| crystal | space group | system | method | remark | surface energy per unit area [J m-2] |
|---|---|---|---|---|---|
| Ce1 Rb1 Se2 | R-3m | (11-20) slab, 4.3 Å thick | r2SCAN | doubtful: the cell isn't fully relaxed | 0.50 |